Calculated properties

UPb2Cl8 (C2/m); r2SCAN+rVV10; saturation magnetization 0.072 T